Computed values

## AgHgInS3 (space group Cm)
HISS+SOC results
remark: doubtful
hole effective mass mh* harmonically averaged over directions: 0.399 m_e

## orthorhombic K3 Li1 O2 (space group Ibam, #72)
r2SCAN meta-GGA results
remark: doubtful
hole effective mass mh* harmonically averaged over directions: 4.196 m_e

## Ga5Al3Sb7As (space group Pm)
r2SCAN meta-GGA results
hole effective mass mh* harmonically averaged over directions: 0.131 m_e
maximum phonon frequency at Γ (simulation cell): 335.9 cm⁻¹
ΔH_mix relative to Ga5Al3Sb8 (Amm2) and Ga5Al3As8 (Amm2): 19.26 meV/atom

## tetragonal Cs1 H4 Tl1 Zn1 (space group I4mm, #107)
GGA-PBEsol results
hole effective mass mh* harmonically averaged over directions: 0.502 m_e